Au2Mg2Ba (I4/mmm), neutral vacant Au site, 25 atoms/cell | HSE | density of states within about 0.4 eV of the Fermi level: 0.449 states/eV per atom
BaCaCoN2 (C2/m) | GGA-PBEsol | density of states within about 0.4 eV of the Fermi level: 0.574 states/eV per atom | spin polarisation near the Fermi level: -41.05 % | largest spin moment on one atom: 0.739 μB
BiGa3 (P4mm), Sb-on-Bi substitution, 1 out of 8 | r2SCAN+SOC | density of states within about 0.4 eV of the Fermi level: 0.425 states/eV per atom
Au2Nb (P6/mmm), Ni-on-Nb substitution, 1 out of 9 | GGA-PBEsol | density of states within about 0.4 eV of the Fermi level: 0.484 states/eV per atom
Al3Cu2Ag2 (R3m), neutral vacant Al site (next to 6 Al and 6 Cu), 28 atoms/cell | HSE | density of states within about 0.4 eV of the Fermi level: 0.257 states/eV per atom
NbScSi (P4/nmm) | BEEF-vdW (remark: doubtful: the average over energy may be far from the value at the Fermi level itself, and can even change the other way) | density of states within about 0.4 eV of the Fermi level: 0.797 states/eV per atom
WTi2Hf3 (Cmmm) | r2SCAN+SOC | density of states within about 0.4 eV of the Fermi level: 1.359 states/eV per atom
Ni3RuTi4Si4 (Pm) | r2SCAN+rVV10 | density of states within about 0.4 eV of the Fermi level: 0.640 states/eV per atom
PtSc6Se2 (P-62m) | HSEsol | density of states within about 0.4 eV of the Fermi level: 0.726 states/eV per atom
Sc6Sb2P (P-62m), In-on-Sb substitution, x_In = 25% | r2SCAN+D3(BJ)-ATM | density of states within about 0.4 eV of the Fermi level: 1.070 states/eV per atom
LaCuO3 (R-3c), Sc substituting for La, 1 in 8 | GGA-PBEsol | density of states within about 0.4 eV of the Fermi level: 0.278 states/eV per atom
InCa4Sb (P4/mmm) | LDA | density of states within about 0.4 eV of the Fermi level: 0.460 states/eV per atom
IrSr2N2 (I4/mmm), neutral vacant Ir site, 25 atoms/cell | r²SCAN | density of states within about 0.4 eV of the Fermi level: 0.454 states/eV per atom
Cu7Pd5 (C2/m), Pt-on-Pd substitution (next to 10 Cu and 2 Pd), x_Pt = 10% | GGA-PBEsol | density of states within about 0.4 eV of the Fermi level: 0.568 states/eV per atom
AlCu3Ni4 (Pmm2), neutral Ni-on-Al antisite, 32 atoms/cell | HSE | density of states within about 0.4 eV of the Fermi level: 0.499 states/eV per atom
CaNi3 (R-3m) | r²SCAN | density of states within about 0.4 eV of the Fermi level: 0.865 states/eV per atom | spin polarisation near the Fermi level: -46.49 % | largest spin moment on one atom: 0.431 μB
Ag9Mg2Sr (C2/m), In-on-Ag substitution (site 1 of 3), 1 out of 27 | SG4 | density of states within about 0.4 eV of the Fermi level: 0.362 states/eV per atom
AgMnSnSe4 (Imma) | GGA-PBEsol | density of states within about 0.4 eV of the Fermi level: 0.388 states/eV per atom | spin polarisation near the Fermi level: -12.08 % | largest spin moment on one atom: 2.824 μB
HfZrIr2W2 (Imm2) | GGA-PBEsol | density of states within about 0.4 eV of the Fermi level: 0.873 states/eV per atom | shear modulus (Hill average): 97.79 GPa | Young's modulus (Hill average): 259.7 GPa | highest zone-centre vibration of the computed cell: 251.6 cm⁻¹ | Poisson's ratio (Hill average): 0.328 | longitudinal speed of sound in a polycrystal: 4.814 km/s
Hf2Be17 (R-3m), Ta-on-Hf substitution, 1 out of 4 | rVV10 | density of states within about 0.4 eV of the Fermi level: 0.158 states/eV per atom
CrNb4ZrC6 (P2/m), neutral vacant Nb site (site 2 of 2), 24 atoms/cell | HSE12s (remark: not the ground state) | density of states within about 0.4 eV of the Fermi level: 0.208 states/eV per atom | spin polarisation near the Fermi level: 16.98 % | net spin moment of the cell: 4.296 μB | largest spin moment on one atom: 2.618 μB
InAg2 (P-6m2), Sn-on-In substitution (site 1 of 3), 1 out of 16 | r²SCAN (remark: doubtful) | density of states within about 0.4 eV of the Fermi level: 0.252 states/eV per atom
Mg2Fe3Sn (R-3m), Pb substituting for Mg, 1 in 8 | r²SCAN | density of states within about 0.4 eV of the Fermi level: 0.696 states/eV per atom | spin polarisation near the Fermi level: -48.43 % | net spin moment of the cell: 28.27 μB | largest spin moment on one atom: 2.629 μB
Pd4YP2 (P42/mnm), neutral vacant P site, 28 atoms/cell | GGA-PBEsol | density of states within about 0.4 eV of the Fermi level: 0.561 states/eV per atom
Pt3Fe (P4/mmm) | HISS | density of states within about 0.4 eV of the Fermi level: 0.434 states/eV per atom | largest spin moment on one atom: 3.978 μB [experimental value: Pt3Fe (Pm-3m): ordered moment = 3.3 μB (for Fe)]
YLa4Mg3 (P4/mmm), Ba-on-La substitution (13-fold site), 1 out of 16 | GGA-PBEsol | density of states within about 0.4 eV of the Fermi level: 1.189 states/eV per atom
Al3Ga4CuLa2 (C222), Si-on-Ga substitution (site 2 of 3), 1 out of 12 | SG4 | density of states within about 0.4 eV of the Fermi level: 0.336 states/eV per atom
SnIr (P-3m1), Ru-on-Ir substitution, 1 out of 18 | HSE | density of states within about 0.4 eV of the Fermi level: 0.313 states/eV per atom
Sc4As3S (Cmmm), neutral S-on-As antisite (site 1 of 2), 32-atom cell | HSE | density of states within about 0.4 eV of the Fermi level: 0.239 states/eV per atom
Sn2Al3CoZr3 (P31m), neutral Co-on-Sn antisite, 27 atoms/cell | TASK | density of states within about 0.4 eV of the Fermi level: 0.422 states/eV per atom | spin polarisation near the Fermi level: 13.78 % | net spin moment of the cell: 4.906 μB | largest spin moment on one atom: 1.282 μB
Pa3P4 (I-43d), neutral P vacancy, 28-atom cell | r²SCAN | density of states within about 0.4 eV of the Fermi level: 1.456 states/eV per atom
Nb2TiGe2 (P4/mbm), neutral vacant Nb site, 30 atoms/cell | r2SCAN+rVV10 | density of states within about 0.4 eV of the Fermi level: 0.443 states/eV per atom